Calculated properties

Task: estimate the derived from HSE06, and from a hydrogen-like model (on r2SCAN+rVV10's band mass), and from the study of a defect (r2SCAN+rVV10, against HSE06's band edges) result for substitutional Zr on the Sb site in Sb2Se2S (R-3m).
Answer: E_form of ionized Zr at the CBM 0.41 eV